Mo-doped (10-11)[1-210] symmetric tilt grain boundary in hcp Ru, occupying Ru lattice sites, 7.6 solutes per nm²; PBEsol + Landauer transport (remark: the same calculation in r2SCAN missed its lab check on pure metals' clean boundaries; may not be converged); specific resistance added to the clean boundary's: 0.157 fΩ m²; specific resistance: 0.441 fΩ m²; mean electron reflection probability: 41.6 %; Landauer conductance per area: 0.9440 ×10¹⁵ S/m²
interstitial C at the asymmetric 52.2° grain boundary (3 -4 0)/(2 -11 10) (Σ75) in fcc Cu, site ranked 1 of 70 from the most stable by a learned potential, 1.04 solute atoms per nm²; r2SCAN + Landauer transport (remark: this method missed its lab check on pure metals' clean boundaries); specific resistance added to the clean boundary's: 0.063 fΩ m²; specific resistance: 0.258 fΩ m²; mean electron reflection probability: 23.2 %; Landauer conductance per area: 0.8972 ×10¹⁵ S/m²